Calculated properties

amorphous In-Zn-O with In:Zn = 2:1, In atom (bonded to 6 O at 2.09 to 2.44 Å), quenched, defect-free, sample ID 8
functional: LAK on r2SCAN geometries
remark: such values missed their lab check, which had only other elements; a learned potential made the glass
QCC C_Q for In-115: 268 MHz

amorphous In-Zn-O with In:Zn = 5:1, In atom (bonded to 5 O at 2.09 to 2.18 Å), quenched, defect-free, sample ID 3
functional: LAK on r2SCAN geometries
remark: such values missed their lab check, which had only other elements; a learned potential made the glass
QCC C_Q for In-115: 207 MHz